TiNiCuAl (Imm2) was studied in DFT (PBEsol), where its bulk elastic modulus equals 166 GPa.